{"compound": "monoclinic HfO2", "system": "lutetium replacing hafnium complexed with sulfur replacing oxygen", "method": "HSE06", "remark": "Lu_Hf–S_O(+7) may not be converged; a level of Lu_Hf–S_O may be missing; shallow levels aren't counted", "highest stable charge [e]": 7}